DFT results

DyIr2Si2(103) slab (space group P4/nmm, No. 129); r2SCAN; E_surf 1.83 J/m²
HfZr2N4 (space group Pnma, No. 62), temperature: 300; r2SCAN; κ_L along the highest-κ direction at 300 K (r2SCAN, BTE) 14.62 W/m-K; average lattice thermal conductivity κ_L at 300 K without isotope scattering (Boltzmann transport equation, r2SCAN) 8.92 W/m-K; four-phonon contribution to the total scattering rate of heat-carrying phonons at 300 K (BTE, r2SCAN) 7.8 %; mean free path above which phonons carry half of the heat at 300 K (Boltzmann transport, r²SCAN) 13.0 nm; a-axis lattice thermal conductivity at 300 K (r2SCAN, phonon BTE) 5.60 W/m-K; b-axis lattice thermal conductivity at 300 K from the Boltzmann transport equation with r2SCAN 14.62 W/m-K
spinel zinc chromite; r2SCAN; crystal density 5.38 g/cm³; ΔE vs. competing phases -57 meV/atom; cohesive energy 5.09 eV/atom; vs expt.: density 5.3 g/cm³ (cubic, 288 K)
Sr2Si5N8 (space group Pmn21, No. 31); r2SCAN; magnetic moment per atom 0.00 μB/atom
WOsB2 (space group Amm2, No. 38); r2SCAN; volume 10.2 Å³ per atom
Ni2Pt7 (space group P-31m, No. 162); r2SCAN; volume 14.6 Å³ per atom
ScAl2CON (space group R-3m, No. 166); r2SCAN; κ_L along the highest-κ direction at 300 K (r2SCAN, BTE) 32.50 W/m-K
CuHgInTe3 (space group Cm), (20-1) surface; r2SCAN; E_surf 0.29 J/m²
Mn2V3O8 (space group P31c, No. 159); r²SCAN+U with the gap of HSE06, with independent particles; optical constant k of the film at 193 nm 0.81; real part of the film's complex refractive index at 193 nm 2.00
RaCa2O3 (space group P-3m1, No. 164); r²SCAN, harmonic; lowest zone-center optical phonon frequency from r2SCAN (imaginary modes shown as negative) 71 1/cm; max. phonon frequency at q = 0 (r2SCAN, without NAC) 483 1/cm; DFT (r2SCAN) frequency of the lowest-lying period-doubling lattice mode (imaginary taken as negative) 37 1/cm; frequency of the most unstable phonon mode from r2SCAN (negative, or 0 if all modes are stable) 0 1/cm; r²SCAN maximum phonon frequency ω_max 504 1/cm; mode-averaged phonon frequency ω_avg from the r2SCAN meta-GGA 228 1/cm
Y7Cu3Te12 (space group P1); derived from AMSET without the carriers' screening of phonons (r²SCAN's bands fitted to HSE06's, with spin-orbit coupling), and from the phonons' Boltzmann equation (r²SCAN+rVV10); ZT_max (n-type, T = 900 K, κ_ph scaled from 300 K) 1.23
Sc3AsTe2 (space group C2/m, No. 12); Meep, on r²SCAN+rVV10; 365 nm extinction ratio as a wire-grid polarizer 23.9 dB; wire-grid polarizer transmittance at 365 nm 68 %
BiMoO4 (space group P21/c, No. 14); r2SCAN; shear modulus μ 41 GPa; Young modulus 105 GPa
Ta2CrB6 (space group P6/mmm, No. 191); r²SCAN, from the optical spectrum; Drude plasma energy ħω_p 5.65 eV
Tm2Al3 (space group Fdd2, No. 43); r2SCAN (remark: 4f levels left out); calculated band gap 0.00 eV
Ca2Mn3O8 (space group C2/m, No. 12); r2SCAN (remark: without scattering by spins); a-axis lattice thermal conductivity at 300 K (r2SCAN, phonon BTE) 12.29 W/m-K; b-axis lattice thermal conductivity at 300 K from the Boltzmann transport equation with r2SCAN 16.76 W/m-K; κ_L along c at 300 K (r2SCAN-BTE) 19.34 W/m-K; average lattice thermal conductivity κ_L at 300 K without isotope scattering (Boltzmann transport equation, r2SCAN) 16.15 W/m-K; κ_L along the highest-κ direction at 300 K (r2SCAN, BTE) 19.45 W/m-K
Y3RuAl3Si2 (space group P-62m, No. 189); r²SCAN with the coupling to phonons; Sommerfeld coefficient γ (r2SCAN, SOC-corrected where applicable) 8.00 mJ/(mol K²)
y-yttrium pyrosilicate; r2SCAN; incompressibility 116 GPa; vs expt.: Y2Si2O7 (γ, P21/c): bulk modulus 112 GPa (ceramic)
Ba3P6O6N8 (space group P-3, No. 147); a calculation of effective masses (r²SCAN on HSE06's structure, without spin-orbit coupling); DOS effective mass of electrons m_de 2.47 m_e; hole DOS mass 3.22 m_e; mean hole effective mass m_h* 1.37 m_e; smallest splitting between the lowest and next conduction bands near the conduction band minimum 0.23 eV; minimum directional electron effective mass 1.27 m_e; heaviest principal electron mass 1.50 m_e
Cu5Si (space group P-62m); r2SCAN; volume 11.5 Å³ per atom
EuGd2Te4 (space group P2/m); r2SCAN (remark: the magnetic order is undecided); magnetic moment per atom 3.00 μB/atom
Ga2AlN3 (space group Cmc21); an optimally tuned hybrid (PBE-based, with a spin-orbit correction); excess of the minimum direct energy gap over E_g as predicted by the optimally tuned hybrid 0.00 eV
LaMg4Ag2(211) slab (space group P42/mnm, No. 136); r2SCAN; E_surf 0.89 J/m²
Sr4TiN4 (space group P-1, No. 2); r²SCAN+rVV10; volume 18.2 Å³ per atom